AgAl2Co4Cu (Cmmm, orthorhombic)
functional: DFT-PBEsol
remark: doubtful: it relaxed to a cell whose proportions differ from the given one's by over 8%
E_mix (ref. Co2CuAl and Co2AgAl, both I4/mmm): 5.702 meV atom⁻¹
Poisson's ratio from the Hill-averaged bulk and shear moduli: 0.347
polycrystalline longitudinal elastic wave velocity v_l: 5.543 km/s
S-wave velocity of the polycrystalline material: 2.681 km/s
Θ_D (elastic): 392.1 K